Q: What does r2SCAN+rVV10 give for the ligand transfer O* + Hhfac → O-H* + hfac*, which hands hfac to a top Si atom (originally bonded to 4 O) on amorphous SiO<sub>2</sub> containing 1.4 free OH per nm² (1.45 nm² cell) (remark: not checked against measurements; a higher saddle may lie on the way; one patch of a glass that a learned potential made; other bonds change too; the barrier may be largely the molecule's release from another site; the site is in a strained three-membered ring; the surface is metastable, as it has a lower form)?
A: The reverse reaction barrier is 1.41 eV.

Task: estimate the HSE06-D3(BJ)//r2SCAN+rVV10 with a ωB97M-V cluster correction result for the etch step (*N)SnF3 + HCl(g) → *NH + SnClF3(g) (HCl breaking the last Sn-N back bond; once the site has reacted with 2 HF; Sn in place of the reacting Si atom; the site also has a dative bond to *NH; the site also has a dative bond to *NH2) on β-Si<sub>3</sub>N<sub>4</sub>(0001) (NH<sub>2</sub>: 6.0 nm⁻², NH: 6.0 nm⁻²) (1.50 nm² cell) (remark: r2SCAN+rVV10 missed its lab check on barriers; a higher saddle may lie on the way; the saddle covers only a later part of the step; the saddle covers only part of the step).
Answer: ΔE‡_rev (adsorbed products → TS) 1.51 eV

Q: What does r2SCAN+rVV10 give for an N(Si)2 dangling-bond defect near the Si(001)/Si<sub>3</sub>N<sub>4</sub> interface (3.1 Å into the amorphous Si3N4 from interface 1, total charge 0, reaction: N• + H2 → N-H + H) (remark: one path at one site in one model; the products have a lower arrangement; not checked against measurements)?
A: The E<sub>a</sub>,rev is 0.53 eV.

Task: estimate the rev-vdW-DF2//r2SCAN+rVV10 result for the reaction SiCl3CH3(g) → SiCl2CH3* + Cl* (dissociative adsorption) at two neighbouring atoms of a step's edge (bare Si and bare Si) on 4H-SiC(000-1) with bilayer-height steps and H termination away from the reaction site (2.62 nm² cell) (remark: r2SCAN+rVV10 missed its lab check on barriers; a barrierless path may exist; a higher saddle may lie on the way; a spin crossing wasn't calculated).
Answer: E<sub>a</sub>,rev 2.63 eV

Task: estimate the RPBE result for a Ga dangling bond back-bonded to three N atoms near the interface of Si<sub>3</sub>N<sub>4</sub> on the polar faces of Al<sub>0.25</sub>Ga<sub>0.75</sub>N (0.6 Å into the Al0.25Ga0.75N from interface 1, the metal face, (0001), of Al0.25Ga0.75N against Si3N4, total charge 0, reaction: Ga• + H2O → Ga-OH + H) (remark: one path at one site in one model; the bonds that change differ from those named; a higher saddle may be missing; the products have a lower arrangement; not checked against measurements).
Answer: E<sub>a</sub>,rev 0.79 eV

Q: What does hybrid DFT (HSE06) give for missing O atom near the interface of amorphous HfO<sub>2</sub> with amorphous In<sub>2</sub>O<sub>3</sub> (0.5 Å into the amorphous In2O3 from interface 2, total charge 0, reaction: the O vacancy + H2 → 2 H on its cations) (remark: one path at one site in one model; may include a change elsewhere in the stack; not checked against measurements)?
A: The E<sub>a</sub>,rev is 0.48 eV.

Q: What does hybrid DFT (HSE06) give for missing O atom near the interface of amorphous HfO<sub>2</sub> with amorphous InGa<sub>3</sub>Zn<sub>2</sub>O<sub>8</sub> (2.0 Å into the amorphous HfO2 from interface 2, total charge +2, reaction: H in the O vacancy + H on a nearby anion → the vacancy + H2) (remark: one path at one site in one model; not checked against measurements)?
A: The E<sub>a</sub>,rev is 0.09 eV.

Task: estimate the DFT (r2SCAN) result for regular Al-O bond near the a-Al<sub>2</sub>O<sub>3</sub>/a-InGa<sub>3</sub>Zn<sub>2</sub>O<sub>8</sub> interface (1.9 Å into the amorphous Al2O3 from interface 1, total charge 0, reaction: Al-O + H2 → Al-H + H-O) (remark: one path at one site in one model; the bonds that change differ from those named; the end is hardly a minimum; not checked against measurements).
Answer: E<sub>a</sub>,rev 0.03 eV and energy of the final state relative to the initial state 0.84 eV

Task: estimate the hybrid DFT (HSE06) result for an As dangling bond (backed by one Al, one Ga and one In) near the interface of Al2O3 on As-terminated In0.5Ga0.5As(001) (1.0 Å into the In0.5Ga0.5As from interface 2, the lower As-terminated (001) face of In0.5Ga0.5As against Al2O3, total charge 0, reaction: As-H + H2O → As-OH + H2) (remark: one path at one site in one model; an end point may not be fully relaxed; more than one step, with one saddle converged; not checked against measurements).
Answer: E<sub>a</sub>,rev 0.03 eV

Task: estimate the HSE06-D3(BJ)//r2SCAN+rVV10 with a CCSD(T) cluster correction result for the etch step (*Si)3SiF + H(g) → (*Si)2SiHF + *Si• (H• breaking the Si-Si back bond) on Si(111), with one F on each top Si atom (1.15 nm² cell) (remark: this method missed its lab check on barriers; its electronic state is in doubt; semilocal DFT tends to lower or remove radicals' barriers; the saddle may be that of another motion).
Answer: reverse reaction barrier 0.85 eV

Q: What does RPBE give for a dangling bond of As3≡Ga• type near the GaAs(110)/HfO<sub>2</sub> interface (1.0 Å into the GaAs from interface 1, the upper (110) face of GaAs against HfO2, total charge 0, reaction: Ga• + H2 → Ga-H + H) (remark: one path at one site in one model; the H2 is bound to the site; the released atom ends up bonded, not free; the products have a lower arrangement; not checked against measurements)?
A: The E<sub>a</sub>,rev is 0.37 eV and the energy of the final state relative to the initial state is 0.33 eV.

Task: estimate the HISS result for a Ge dangling bond backed by two Ge atoms and one Si atom near the interface of SiO<sub>2</sub> on Si<sub>0.25</sub>Ge<sub>0.75</sub>(001) at its own lattice constant (0.5 Å into the Si0.25Ge0.75 from interface 2, total charge +1, reaction: Ge-H + H in a bond of the channel → bare Ge + H2) (remark: one path at one site in one model; the same calculation in HSE06 missed its lab check).
Answer: E<sub>a</sub>,rev 0.79 eV

Task: estimate the rev-vdW-DF2//r2SCAN+rVV10 result for the etch step *HfF4 + *O + HF(g) + HF(g) → *HfF4-F + *O-H + HF(g) (HF splitting its H-F bond over HfF4 and O, with a second HF as the proton's relay) on amorphous HfO<sub>2</sub> (6.7 F nm⁻²) (at a site where one Hf atom starts bonded to O at 1.96, O at 2.03, O at 2.03, F at 2.16, F at 2.18, F at 2.25, F at 2.43 Å, 1.19 nm² cell) (remark: not checked against measurements; a barrierless path may exist; a higher saddle may lie on the way; one patch of a glass that a learned potential made; one site of one small amorphous model; other bonds change too; the product isn't quite the equation's; the saddle covers only a later part of the step; the saddle covers only part of the step; the saddle may be that of another motion; the surface is metastable, as it has a lower form).
Answer: barrier for the reverse step, starting from the adsorbed products 0.04 eV

Q: What does RPBE//r2SCAN+rVV10 give for the ligand transfer F* + HCl → Cl* + HF, which hands Cl to a top Sc atom (originally bonded to 5 F) on fivefold site of ScF<sub>3</sub>(100) (1.62 nm² cell) (remark: r2SCAN+rVV10 missed its lab check on barriers; a barrierless path may exist; a higher saddle may lie on the way; a lower path may exist; the saddle covers only a later part of the step; the saddle covers only part of the step; the saddle may be that of another motion)?
A: The barrier for the reverse step, starting from the adsorbed products is 0.10 eV.

Q: What does HISS give for an interfacial Si dangling bond (O₂Si back-bonds) at the Si(001)/SiO<sub>2</sub> interface, structural model 2 (0.9 Å into the amorphous SiO2 from interface 1, total charge -1, reaction: Si-H + H in a bond of the channel → bare Si + H2) (remark: one path at one site in one model; the bonds that change differ from those named; an end point may not be fully relaxed; more than one step, with one saddle converged; the path dips below its end; the same calculation in HSE06 missed its lab check)?
A: The E<sub>a</sub>,rev is 0.44 eV.

Q: What does HISS give for a trivalent carbon defect bonded to three silicon atoms near the interface of SiO<sub>2</sub> on the polar faces of 4H-SiC (0.8 Å into the 4H-SiC from interface 2, the C face, (000-1), of 4H-SiC against SiO2, total charge 0, reaction: C-H + H2O → C-OH + H2) (remark: one path at one site in one model; an end point may not be fully relaxed; more than one step, with one saddle converged; the path dips below its end; not checked against measurements)?
A: The E<sub>a</sub>,rev is 2.22 eV.

Q: What does r2SCAN+rVV10 give for a silicon dangling bond back-bonded to three silicon atoms near the interface of Al<sub>2</sub>O<sub>3</sub> with Si(001) (0.9 Å into the Si from interface 1, the upper (001) face of Si against Al2O3, total charge 0, reaction: Si• + HF → Si-F + H) (remark: one path at one site in one model; the released atom ends up bonded, not free; more than one step, with one saddle converged; not checked against measurements)?
A: The E<sub>a</sub>,rev is 0.40 eV.

Q: What does RPBE give for an As_2O≡Ga• centre near the interface of Al<sub>2</sub>O<sub>3</sub> on Ga-terminated GaAs(001) (0.5 Å into the GaAs from interface 2, the lower cation-terminated (001) face of GaAs against Al2O3, total charge 0, reaction: Ga• + NH3 → Ga-NH2 + H) (remark: one path at one site in one model; the released atom ends up bonded, not free; not checked against measurements)?
A: The E<sub>a</sub>,rev is 0.28 eV.

Task: estimate the r2SCAN+rVV10 result for regular Si-O bond near the a-SiO<sub>2</sub>/a-InGaZnO<sub>4</sub> interface (0.1 Å into the amorphous InGaZnO4 from interface 2, total charge 0, reaction: Si-O + H2O → Si-OH + H-O) (remark: one path at one site in one model; the products have a lower arrangement; not checked against measurements).
Answer: E<sub>a</sub>,rev 0.99 eV and energy of the final state relative to the initial state 0.58 eV

Q: What does r2SCAN+rVV10 give for the etch step (*Ge)SiCl3 → *GeCl + SiCl2(g) (SiCl2 leaving; once the site has reacted with 2 HCl) on Si0.5Ge0.5(100)-(2×1), with one Cl on each dimer atom (at the Si that starts bonded to Cl at 2.03, Cl at 2.03, Cl at 2.04 and Ge at 2.43 Å, whose 2.03 Å bond breaks, whose 2.43 Å bond breaks, 1.22 nm² cell) (remark: this method missed its lab check on barriers; includes the strain of a crowded layer; may include the relief of strain in an etched pit; one random arrangement of the alloy)?
A: The ΔE‡_rev (adsorbed products → TS) is 0.47 eV.

Task: estimate the hybrid DFT (HSE06) result for a regular O atom near the interface of amorphous Al2O3 on β-Ga2O3(-201) (3.4 Å into the amorphous Al2O3 from interface 1, total charge +1, reaction: O-H → H on another O, sought towards the channel's middle) (remark: one path at one site in one model; not checked against measurements).
Answer: E<sub>a</sub>,rev 0.07 eV

Task: estimate the hybrid DFT (HSE06) result for a Ga dangling bond (backed by three N) near the interface of SiO2 on the polar faces of Al0.25Ga0.75N (0.6 Å into the Al0.25Ga0.75N from interface 1, the metal face, (0001), of Al0.25Ga0.75N against SiO2, total charge +1, reaction: Ga-H + H on an anion → bare Ga + H2) (remark: one path at one site in one model; not checked against measurements).
Answer: E<sub>a</sub>,rev 0.23 eV

Q: What does ωB97M-V//r2SCAN+rVV10 give for the reaction O-H* + Si2Cl6 → O-Si(SiCl3)Cl2* + HCl (first ligand exchange; SiCl3 = trichlorosilyl) on hydroxylated α-Al2O3(0001), with 15.3 bridging OH per nm² (1.37 nm² cell) (remark: r2SCAN+rVV10 missed its lab check on barriers; other bonds change too)?
A: The ΔE‡_rev (adsorbed products) is 1.40 eV.

Task: estimate the DFT (r2SCAN) result for a regular O atom near the interface of amorphous HfO2 on amorphous In3GaZn2O8 (0.5 Å into the amorphous In3GaZn2O8 from interface 1, total charge +1, reaction: O-H → H on another O, sought towards the channel's middle) (remark: one path at one site in one model; not checked against measurements).
Answer: E<sub>a</sub>,rev 0.61 eV